DFT-PBEsol run on β-CrCsCl3(100) slab, 12.4 Å thick film (remark: not the ground state) finished: electron affinity = 2.89 eV
DFT-PBEsol run on chalcopyrite BeSiAs2(110) slab, 7.5 Å thick film finished: electron affinity = 4.81 eV
DFT-r2SCAN run on GaSc2N3(100) slab in Cmc2_1, no. 36, 10.7 Å thick film finished: electron affinity = 1.70 eV
PBE+D3(BJ) run on Bi2Te3 in R-3m, sheet, 3 layers finished: electron affinity = 4.46 eV; vs lab value: Bi2Te3 (R-3m): electron affinity 5.2 eV